{"compound": "amorphous HfO2 with 6.7 OH per nm²", "system": "HfI4 adsorbed on a full inhibitor layer of aniline (bound by aniline + OH* → C6H6N* + H2O; 4.2 per nm²), less one molecule per cell,, 1.19 nm² cell", "method": "HSE06-D3(BJ)//r2SCAN+rVV10", "remark": "not checked against measurements; one patch of a glass that a learned potential made", "molecular adsorption energy, E(surface + molecule) − E(surface) − E(molecule) [eV]": -1.10}
{"compound": "methylated amorphous SiO2 (a model of SiOCH), with 2.8 Si-CH3 and 1.4 OH per nm²", "system": "phenylphosphonic acid adsorbed, 1.45 nm² cell", "method": "rev-vdW-DF2//r2SCAN+rVV10", "remark": "not checked against measurements; one patch of a glass that a learned potential made; the slab may have a lower form", "molecular adsorption energy, E(surface + molecule) − E(surface) − E(molecule) [eV]": -1.32}
{"compound": "amorphous Si3N4 film surface with NH2 and NH site densities of 4.3 and 4.3 nm⁻², respectively", "system": "bis(ethylcyclopentadienyl)ruthenium adsorbed on a full inhibitor layer of pivalic acid (bound by tBuCOOH + NH2* → C5H9O2* + NH3; 3.4 per nm²), supercell area of 1.16 nm²", "method": "ωB97M-V//r2SCAN+rVV10", "remark": "not checked against measurements; one patch of a glass that a learned potential made; the slab has a lower form", "molecular adsorption energy, E(surface + molecule) − E(surface) − E(molecule) [eV]": -0.73}
{"compound": "pristine Ru(0001)", "system": "RuO4 adsorbed on a full inhibitor layer of benzotriazole (bound by benzotriazole → C6H5N3*; 1.9 per nm²), less one molecule per cell,, supercell area of 1.57 nm²", "method": "rev-vdW-DF2//r2SCAN+rVV10", "remark": "not checked against measurements; its electronic state is in doubt", "molecular adsorption energy, E(surface + molecule) − E(surface) − E(molecule) [eV]": -3.89}
{"compound": "amorphous Al2O3 with 7.2 OH/nm²", "system": "bis(ethylbenzene)molybdenum adsorbed on a full inhibitor layer of aniline (bound by aniline + OH* → C6H6N* + H2O; 4.5 per nm²), supercell area of 1.11 nm²", "method": "HSE06-D3(BJ)//r2SCAN+rVV10", "remark": "not checked against measurements; crowded by its periodic images; one patch of a glass that a learned potential made; the slab has a lower form", "molecular adsorption energy, E(surface + molecule) − E(surface) − E(molecule) [eV]": -0.82}
{"compound": "pristine W(110)", "system": "MoF6 adsorbed on a full inhibitor layer of bis(dimethylamino)dimethylsilane (bound by SiMe2(NMe2)2 → SiC4H12N* + C2H6N*; 1.3 per nm²), less one molecule per cell,, supercell area of 1.48 nm²", "method": "optB88-vdW//r2SCAN+rVV10", "remark": "not checked against measurements", "molecular adsorption energy, E(surface + molecule) − E(surface) − E(molecule) [eV]": -3.32}
{"compound": "pristine (100) surface of TiN", "system": "tetrakis(dimethylamido)zirconium adsorbed, supercell area of 1.16 nm²", "method": "optB88-vdW//r2SCAN+rVV10", "remark": "not checked against measurements", "molecular adsorption energy, E(surface + molecule) − E(surface) − E(molecule) [eV]": -2.96}